## an O vacancy in amorphous In-Ga-Zn oxide (In:Ga:Zn = 1:3:2), 168-atom sample no. 8
r2SCAN + transition-state theory results
remark: a learned potential made the glass; not checked against measurements
Arrhenius Ea of defect diffusivity D, charge +2, 100–400 °C: 1.50 eV
common logarithm of the pre-exponential diffusion constant D₀ in cm² s⁻¹, charge state +2, 100 to 400 °C: -1.9

## O vacancy in low-density a-InGaZnO4 (density 5.53 g/cm³), 168-atom supercell, sample 2
r2SCAN + transition-state theory results
remark: a learned potential made the glass; not checked against measurements
Arrhenius Ea of defect diffusivity D, charge +2, 100–400 °C: 1.76 eV
common logarithm of the pre-exponential diffusion constant D₀ in cm² s⁻¹, charge state +2, 100 to 400 °C: -2.7